YAgAl(10-10) surface in P-62m, No. 189, 6.2-Å-thick slab
functional: WC
remark: doubtful: it includes the strain energy of another functional's geometry
surface energy per unit area: 1.54 J m-2